Calculated properties

HSE run on Hf4P5 in #87 finished: calculated band-gap energy = 0.00 eV
r2SCAN+D3(BJ) run on GaSBr in #31, nanosheet, 2 ML finished: electron affinity χ = 4.13 eV
MACE-MPA-0 (machine-learned potential) run on NbPt3 in #139 finished: G_VRH = 114.7 GPa, VRH-averaged elastic modulus E = 302.0 GPa, elastic tensor component C11 = 383.3 GPa, elastic tensor component C12 = 228.9 GPa, elastic tensor component C13 = 213.7 GPa, elastic tensor component C33 = 389.4 GPa
LDA run on Ni3AgSn2Bi(010) surface in #8, 8.3 Å thick film finished: DOS near E_F (about ±0.2 eV) = 0.653 states/eV per atom